DFT results

r²SCAN gives a (100)-oriented Ti$_5$Ru$_8$Ge$_3$ surface (Pm-3m) (remark: may be polar) a surface energy σ of 2.9 J/m^2. r2SCAN+rVV10 predicts that a (100)-oriented ordered MgIn$_{0.75}$Al$_{1.25}$S$_4$ surface (P-1) has a surface energy σ of 0.6 J/m^2. r²SCAN predicts that a (10-11)-oriented MoAlSi surface (P3$_2$12) has a surface energy σ of 2.2 J/m^2. r2SCAN+U+rVV10 predicts that a (001)-oriented Ni$_5$Mo$_7$O$_{26}$ surface (P2) has a surface energy σ of 0.4 J/m^2. r²SCAN gives a (20-1)-oriented Li$_4$Sr$_2$CaSi$_2$N$_6$ surface (Cm) (remark: may be polar) a surface energy σ of 0.8 J/m^2. r²SCAN predicts that the (21-30) surface of PtMo2N3 (P-6m2) has a surface energy σ of 2.5 J/m^2. r²SCAN predicts that a (111)-oriented Ni$_5$AlSi surface (P4/mmm) has a surface energy σ of 2.2 J/m^2. r2SCAN+U+rVV10 predicts that a (100)-oriented Mn(H$_2$PO$_4$)$_2$ surface (C2/c) has a surface energy σ of 0.2 J/m^2. r²SCAN gives the (0001) surface of PrAl3C3 (P-6m2) a surface energy σ of 1.7 J/m^2. r²SCAN predicts that a (001)-oriented ordered W$_3$Ge$_{0.5}$Si$_{0.5}$ surface (P4mm) has a surface energy σ of 1.7 J/m^2. r2SCAN+U gives a (11-1)-oriented Ac$_3$FeAl$_2$O$_9$ surface (C2/m) a surface energy σ of 1.6 J/m^2. r²SCAN gives the (10-1) surface of Li4CoNi2CuSn4 (P21/m) a surface energy σ of 0.8 J/m^2.